wurtzite AlN by vdW-DF-C09 → calculated minimum direct band gap 4.151 eV; vs observed: band gap 6.1 eV (direct)